Computed values

Task: estimate the HISS result for a (11-20) slab of CsIF6 (cesium hexafluoroiodate(V)) (R-3) (thickness t = 8.1 Å).
Answer: calculated energy band gap 6.27 eV

Q: What does HSE06 give for a (110) slab of Ta3In (ca. 7 Å thick)?
A: The calculated energy band gap is 0.00 eV.

Q: What does r2SCAN give for a (110)-oriented Ti4CrPd3 surface (P4/mmm) (thickness t = 8.3 Å)?
A: The calculated energy band gap is 0.00 eV.

Experiment gives BeO (P63mc) a band gap of 10.59 eV (ground-state structure, not zinc-blende).
Task: estimate the HISS result for zincblende beryllium oxide.
Answer: calculated energy band gap 9.72 eV

As measured, SnO2 (P42/mnm) has a band gap of 3.6 eV (n-type).
Task: estimate the PBEsol+D3(BJ) result for a (101)-oriented rutile tin dioxide surface (thickness t = 13.3 Å).
Answer: calculated energy band gap 0.61 eV

Q: What does SOGGA give for a (001)-oriented Fe4Pd4Ni surface (I4/mmm) (thickness t = 7.2 Å)?
A: The calculated energy band gap is 0.00 eV.

Q: What does r2SCAN give for the (11-20) surface of Mn2AsSb (P-6m2) (7.5 Å film)?
A: The calculated energy band gap is 0.00 eV.

Measurements on bulk PdPS (Pbcn) find an optical gap of 1.38 eV (single crystal, 298 K, optical transmission).
Q: What does rMS-RPBEl give for a (001) slab of PdPS (palladium phosphide sulfide) (P2_13) (thickness t = 5.8 Å)?
A: The calculated energy band gap is 0.00 eV.

Task: estimate the HSE06 result for a (001)-oriented FePd3Au surface (C2/c) (thickness t = 4.5 Å).
Answer: calculated energy band gap 0.00 eV

Task: estimate the HISS result for a (010)-oriented KAuCdS2 surface (P2/c) (thickness t = 16.0 Å).
Answer: calculated energy band gap 3.41 eV

Q: What does HSE06 give for ordered Ba2ZnAs0.5P1.5 (P1)?
A: The calculated energy band gap is 0.80 eV.

Q: What does HSE12 give for the (001) surface of KNaZnO2 (C2/c) (8.9 Å film)?
A: The calculated energy band gap is 3.39 eV.

Q: What does HSE06 give for a (11-20)-oriented SrMgAuAg surface (R3m) (thickness t = 11.7 Å)?
A: The calculated energy band gap is 0.00 eV.

Task: estimate the HSEsol result for the (11-20) surface of GaSiO3 (P-31m) (9.4 Å film).
Answer: calculated energy band gap 4.70 eV

Task: estimate the PBEsol+DMFT result for a (101)-oriented RhIn2 surface (I4/mcm) (thickness t = 4.3 Å).
Answer: calculated energy band gap 0.00 eV

Task: estimate the HISS result for In4PAs3 (Pmn21).
Answer: calculated energy band gap 0.90 eV